Calculated properties

Within r2SCAN, La2Pt3ZnGa4 in P-4m2 is found to have a Zn 3d orbital occupancy per atom of 9.9, a Zn 3d-band center vs. EF (occupied states) of -7.46 eV, a Ga 4s orbital occupancy per atom of 1.2, a Ga 4s-band center vs. EF (occupied states) of -6.63 eV, a Ga 4p orbital occupancy per atom of 2.2 and a Ga 4p-band center vs. EF (occupied states) of -2.99 eV. TiTaRhIr in I-4m2 was studied in r2SCAN, where its Ir 5d orbital occupancy per atom equals 7.9 and its Ir 5d-band center vs. EF (occupied states) equals -3.60 eV. Within r2SCAN, LiCuPa2S5 in Cmc21 is found to have a Cu 3d orbital occupancy per atom of 9.6, a centre of gravity of the occupied Cu 3d states with respect to the top of the valence band of -2.88 eV, a Pa 6d orbital occupancy per atom of 2.6, a Pa 5f orbital occupancy per atom of 1.7, a centre of gravity of the occupied Pa 5f states with respect to the top of the valence band of -1.44 eV and a S 3p orbital occupancy per atom of 4.5. Pt6Cu5 in P-1 was studied in r2SCAN, where its Pt 5d orbital occupancy per atom equals 9.1, its Pt 5d-band center vs. EF (occupied states) equals -3.24 eV, its Cu 3d orbital occupancy per atom equals 9.7 and its Cu 3d-band center vs. EF (occupied states) equals -2.41 eV. Within r2SCAN+rVV10, Ag2HgSiTeSe3 in Cm is found to have an Ag 4d orbital occupancy per atom of 9.9, a centre of gravity of the occupied Ag 4d states with respect to the top of the valence band of -3.71 eV, a Hg 5d orbital occupancy per atom of 10, a centre of gravity of the occupied Hg 5d states with respect to the top of the valence band of -7.09 eV, a Si 3p orbital occupancy per atom of 2.3 and a Te 5s orbital occupancy per atom of 1.8. Within r2SCAN, BaRuZn2Ge in P4/mmm is found to have a Ge 4s orbital occupancy per atom of 1.6, a Ge 4s-band center vs. EF (occupied states) of -8.77 eV, a Ge 4p orbital occupancy per atom of 3.3 and a Ge 4p-band center vs. EF (occupied states) of -2.84 eV. La2Ni6Al in P-3m1 was studied in r2SCAN, where its Al 3p orbital occupancy per atom equals 2.2 and its Al 3p-band center vs. EF (occupied states) equals -3.16 eV. Within r2SCAN+rVV10, C19H18O in Cc is found to have a C 2p orbital occupancy per atom of 2.9, a centre of gravity of the occupied C 2p states with respect to the top of the valence band of -4.35 eV, a H 1s orbital occupancy per atom of 0.7, a centre of gravity of the occupied H 1s states with respect to the top of the valence band of -5.48 eV, an O 2p orbital occupancy per atom of 4.6 and a centre of gravity of the occupied O 2p states with respect to the top of the valence band of -3.74 eV. CuP4 in P21/c was studied in r2SCAN, where its Cu 3d orbital occupancy per atom equals 9.6, its Cu 3d-band center vs. EF (occupied states) equals -3.36 eV, its P 3p orbital occupancy per atom equals 3.4 and its P 3p-band center vs. EF (occupied states) equals -4.80 eV. anticotunnite cesium sulfide was studied in r2SCAN+rVV10, where its Cs 5p orbital occupancy per atom equals 5.9, its centre of gravity of the occupied Cs 5p states with respect to the top of the valence band equals -8.47 eV, its S 3p orbital occupancy per atom equals 5.4 and its centre of gravity of the occupied S 3p states with respect to the top of the valence band equals -0.41 eV. Ag14ZnAl in Amm2 was studied in r2SCAN, where its Ag 4d orbital occupancy per atom equals 9.9, its Ag 4d-band center vs. EF (occupied states) equals -4.92 eV, its Zn 3d orbital occupancy per atom equals 10, its Zn 3d-band center vs. EF (occupied states) equals -7.69 eV, its Al 3p orbital occupancy per atom equals 2.8 and its Al 3p-band center vs. EF (occupied states) equals -3.43 eV. NbBr2F2 in Immm was studied in r2SCAN+rVV10, where its Nb 4d orbital occupancy per atom equals 3.1, its centre of gravity of the occupied Nb 4d states with respect to the top of the valence band equals -3.43 eV, its Br 4p orbital occupancy per atom equals 5.2, its centre of gravity of the occupied Br 4p states with respect to the top of the valence band equals -2.69 eV, its F 2p orbital occupancy per atom equals 5.4 and its centre of gravity of the occupied F 2p states with respect to the top of the valence band equals -4.89 eV. Within r2SCAN+U, Cr2V4O13 in P21/c is found to have a Cr 3d orbital occupancy per atom of 4.0, a centre of gravity of the occupied Cr 3d states with respect to the top of the valence band of -2.41 eV, a V 3d orbital occupancy per atom of 2.9, a centre of gravity of the occupied V 3d states with respect to the top of the valence band of -4.20 eV, an O 2p orbital occupancy per atom of 4.8 and a centre of gravity of the occupied O 2p states with respect to the top of the valence band of -3.32 eV. NiGeSe in Pca21 was studied in r2SCAN, where its Ni 3d orbital occupancy per atom equals 8.8, its Ni 3d-band center vs. EF (occupied states) equals -2.19 eV, its Ge 4s orbital occupancy per atom equals 1.6, its Ge 4s-band center vs. EF (occupied states) equals -8.09 eV, its Ge 4p orbital occupancy per atom equals 2.5 and its Ge 4p-band center vs. EF (occupied states) equals -3.34 eV. Within r2SCAN, CaInF5 in C2/c is found to have an In 5s orbital occupancy per atom of 0.4, a centre of gravity of the occupied In 5s states with respect to the top of the valence band of -4.09 eV, an In 5p orbital occupancy per atom of 0.5, a centre of gravity of the occupied In 5p states with respect to the top of the valence band of -2.29 eV, a F 2p orbital occupancy per atom of 5.7 and a centre of gravity of the occupied F 2p states with respect to the top of the valence band of -1.19 eV. SrAuZnSn2 in I-4m2 was studied in r2SCAN, where its Au 5d orbital occupancy per atom equals 9.7, its Au 5d-band center vs. EF (occupied states) equals -5.00 eV, its Zn 3d orbital occupancy per atom equals 10, its Zn 3d-band center vs. EF (occupied states) equals -7.74 eV, its Sn 5s orbital occupancy per atom equals 1.6 and its Sn 5s-band center vs. EF (occupied states) equals -7.75 eV. Within r2SCAN, La6Ag2Al in Immm is found to have an Al 3p orbital occupancy per atom of 2.1 and an Al 3p-band center vs. EF (occupied states) of -1.39 eV. Ag2CuO2 in Immm was studied in r2SCAN+U, where its Ag 4d orbital occupancy per atom equals 9.8, its Ag 4d-band center vs. EF (occupied states) equals -3.37 eV, its Cu 3d orbital occupancy per atom equals 9.3, its Cu 3d-band center vs. EF (occupied states) equals -4.34 eV, its O 2p orbital occupancy per atom equals 5.1 and its O 2p-band center vs. EF (occupied states) equals -3.79 eV. Within r2SCAN, eta-carbide W6Fe6C is found to have a W 5d orbital occupancy per atom of 5.0, a W 5d-band center vs. EF (occupied states) of -3.00 eV, a Fe 3d orbital occupancy per atom of 6.7, a Fe 3d-band center vs. EF (occupied states) of -2.86 eV, a C 2p orbital occupancy per atom of 3.3 and a C 2p-band center vs. EF (occupied states) of -5.56 eV. ScRh6As4 in P-6m2 was studied in r2SCAN, where its As 4p orbital occupancy per atom equals 3.4 and its As 4p-band center vs. EF (occupied states) equals -5.19 eV. Within r2SCAN+rVV10, Rb2CrAs2 in Ibam is found to have a Rb 4p orbital occupancy per atom of 6.0, a Rb 4p-band center vs. EF (occupied states) of -12.33 eV, a Cr 3d orbital occupancy per atom of 4.9, a Cr 3d-band center vs. EF (occupied states) of -2.32 eV, an As 4s orbital occupancy per atom of 1.7 and an As 4s-band center vs. EF (occupied states) of -10.37 eV. Sc3Ru3GeAs2 in P-62m was studied in r2SCAN, where its Sc 3d orbital occupancy per atom equals 1.9, its Sc 3d-band center vs. EF (occupied states) equals -2.61 eV, its Ru 4d orbital occupancy per atom equals 7.5, its Ru 4d-band center vs. EF (occupied states) equals -2.39 eV, its Ge 4s orbital occupancy per atom equals 1.3 and its Ge 4s-band center vs. EF (occupied states) equals -9.97 eV. Hf2V4Al3C3 in C2/c was studied in r2SCAN, where its C 2p orbital occupancy per atom equals 3.3 and its C 2p-band center vs. EF (occupied states) equals -4.26 eV. Within r2SCAN+rVV10, C12H32Br2CoO10 in P-1 is found to have an O 2p orbital occupancy per atom of 4.5, a centre of gravity of the occupied O 2p states with respect to the top of the valence band of -5.30 eV, a Br 4p orbital occupancy per atom of 5.7 and a centre of gravity of the occupied Br 4p states with respect to the top of the valence band of -1.84 eV.